DFT results

tetragonal Fe2CoPd (No. 139) was studied in EAM (force field), where its mean atomic volume equals 12.5 Å³/atom.
Within LDA, triclinic C2H5SbO2 (No. 1) (at p = 4 GPa) is found to have a mean atomic volume of 9.2 Å³/atom.
Within r²SCAN+rVV10, orthorhombic Mg3HfTi2Pt6 (No. 65) is found to have a magnetic moment of 0.13 Bohr magnetons per atom.
Within r2SCAN, orthorhombic K2PdSe2 (No. 36) is found to have a median energy of optical excitations of 4.180 eV.
Within MACE-MPA-0 (machine-learned potential), orthorhombic TaW5Ti (No. 42) (remark: without LO-TO splitting) is found to have a highest-frequency Γ mode without LO–TO splitting of 228 cm-1.
Sr3Mg2Ag2Bi4 (P-3m1) (+1.2% biaxial strain in the (0001) plane) was studied in r2SCAN, where its strain-induced change in total energy equals 2.809 meV per atom and its average in-plane normal stress (+ tensile, − compressive) equals 1.212 GPa.
MgCdTe2 (P4/mmm) was studied in HSE06, where its bulk modulus B equals 52 GPa.
Within LDA, rhombohedral MoCo2CuAl4 (No. 166) is found to have a theoretical energy band gap of 0.00 eV.